DFT results

Task: estimate the r²SCAN+SOC result for a Se atom occupying a Te lattice site (next to 1 Sn, 1 Ti and 1 Zr) in Zr2TiSnTe8 in No. 10 (1 in 16).
Answer: average DOS within approximately ±0.4 eV of the Fermi level 0.359 states/eV per atom

Task: estimate the DFT-PBEsol result for a neutral Pt vacancy in Fe2Co3Pt in P4/mmm (24-atom cell, from the pure elements).
Answer: defect formation enthalpy ΔH_f 1.94 eV

Task: estimate the SOGGA11 result for a neutral Au vacancy in Mg3Y3Au2Cu in No. 157 (27-atom cell).
Answer: average DOS within approximately ±0.4 eV of the Fermi level 0.778 states/eV per atom

Task: estimate the DFT-PBEsol result for Pt2B in No. 70 (remark: without LO-TO splitting).
Answer: highest Γ-point phonon frequency 551 cm⁻¹